compound & symmetry & system & theory & remark & orbital MR (B ⊥ I, Bλ = 100 T nm, three-axis average) [%] & orbital MR (B ⊥ I, Bλ = 1000 T nm, three-axis average) [%] & relative resistivity change from orbital motion in a longitudinal magnetic field, averaged over three axes at Bℓ = 100 T nm [%] & relative resistivity change from orbital motion in a longitudinal magnetic field, averaged over three axes at Bℓ = 1000 T nm [%] \\
\hline
Pt2Mo-type VNi2 & Immm & r2SCAN structure, axes a < b < c & LAK + Boltzmann transport with a constant mean free path & not checked against measurements & 0.38 & 16 & 0.32 & 12 \\
YGe$_3$ & Cmcm & relaxed using the r2SCAN functional, c the shortest axis and b the longest & r²SCAN with spin–orbit coupling + Boltzmann transport with a constant mean free path & not checked against measurements & 3.1 & 62 & 1.6 & 29 \\
Li$_2$BaSi & Pmmn & structure optimized with r2SCAN, axes chosen so that b > c > a & r²SCAN + Boltzmann transport with a constant mean free path & not checked against measurements; its Fermi surface is small, so slight doping could change this greatly & 2.0 & 93 & 0.27 & 2.1 \\
BaRu$_2$Ge$_2$ & Fddd & r2SCAN-optimized geometry with lattice parameters a < b < c & r²SCAN + Boltzmann transport with a constant mean free path & not checked against measurements & 2.9 & 84 & 1.6 & 37 \\
YCu & Pm-3m & r2SCAN structure & r²SCAN with spin–orbit coupling + Boltzmann transport with a constant mean free path & not checked against measurements & 0.32 & 16 & 0.055 & 1.6 \\
Hf6CoBi2 & P-62m & r2SCAN structure & r²SCAN + Boltzmann transport with a constant mean free path & not checked against measurements & 0.69 & 28 & 0.44 & 20 \\
Rh$_3$Se$_8$ & R$\bar{3}$ & after r2SCAN structural relaxation & r²SCAN + Boltzmann transport with a constant mean free path & not checked against measurements & 0.63 & 31 & 0.42 & 12 \\
niobium monoxide & Pm$\bar{3}$m & after r2SCAN structural relaxation & r²SCAN with spin–orbit coupling + Boltzmann transport with a constant mean free path & not checked against measurements & 1.1 & 32 & 0.65 & 19 \\
BaHg2Tl2 & P42/mnm & r2SCAN structure & r²SCAN + Boltzmann transport with a constant mean free path & not checked against measurements & 3.9 & 62 & 2.1 & 25 \\
SrHgPb & P6$_3$mc & after r2SCAN structural relaxation & LAK + Boltzmann transport with a constant mean free path & not checked against measurements & 6.7 & 170 & 1.9 & 21 \\
Nb$_2$AlC MAX phase & - & after r2SCAN structural relaxation & HSE06 + Boltzmann transport with a constant mean free path & not checked against measurements & 0.68 & 27 & 0.38 & 11 \\
ScCu$_4$In & F$\bar{4}$3m & after r2SCAN structural relaxation & r²SCAN + Boltzmann transport with a constant mean free path & not checked against measurements & 3.1 & 170 & 0.24 & 3.6 \\
TiNi2Cu & Pmmn & r2SCAN structure, axes a < c < b & PBEsol + Boltzmann transport with a constant mean free path & not checked against measurements & 0.69 & 27 & 0.30 & 7.9 \\
CsCl-type PdBe & - & after r2SCAN structural relaxation & r²SCAN + Boltzmann transport with a constant mean free path & not checked against measurements; the lattice has imaginary phonons at 295 K in one or more functionals & 0.71 & 22 & 0.079 & 2.3 \\
Ti$_8$C$_5$ & R$\bar{3}$m & after r2SCAN structural relaxation & HSE06 + Boltzmann transport with a constant mean free path & not checked against measurements & 5.2 & 110 & 2.6 & 46 \\
YRuGa$_3$ & Pm$\bar{3}$m & after r2SCAN structural relaxation & LAK + Boltzmann transport with a constant mean free path & not checked against measurements & 2.3 & 46 & 0.83 & 11 \\
SrPt$_3$Al$_2$ & P6/mmm & after r2SCAN structural relaxation & LAK + Boltzmann transport with a constant mean free path & not checked against measurements & 2.8 & 61 & 1.4 & 27 \\
Zr$_2$Ni$_2$Sn & P4/mbm & after r2SCAN structural relaxation & r²SCAN with spin–orbit coupling + Boltzmann transport with a constant mean free path & not checked against measurements & 1.4 & 48 & 0.64 & 18 \\
Ca$_2$Pd$_2$Ag & Immm & r2SCAN-optimized geometry with lattice parameters a < b < c & r²SCAN with spin–orbit coupling + Boltzmann transport with a constant mean free path & not checked against measurements & 0.80 & 32 & 0.25 & 8.6 \\
Ba$_2$Mg$_{17}$ & R$\bar{3}$m & after r2SCAN structural relaxation & HSE06 + Boltzmann transport with a constant mean free path & not checked against measurements & 11 & 220 & 6.1 & 65 \\
La$_3$Al & Pm$\bar{3}$m & after r2SCAN structural relaxation & LAK + Boltzmann transport with a constant mean free path & not checked against measurements; the lattice has imaginary phonons at 295 K in one or more functionals & 1.6 & 33 & 1.0 & 18 \\
magnesium plumbide & Pnma & DFT-r2SCAN optimised structure, b$_0$ < a$_0$ < c$_0$ & HSE06 + Boltzmann transport with a constant mean free path & not checked against measurements & 3.2 & 73 & 1.1 & 10 \\
LiRh$_3$ & Imm2 & structure optimized with r2SCAN, axes chosen so that b > c > a & PBEsol + Boltzmann transport with a constant mean free path & not checked against measurements & 1.0 & 31 & 0.24 & 6.4 \\
Ni$_3$Bi$_2$Se$_2$ & C2/m & structure relaxed with r2SCAN, axes chosen so that a > b > c & r²SCAN + Boltzmann transport with a constant mean free path & not checked against measurements & 1.4 & 42 & 0.78 & 19 \\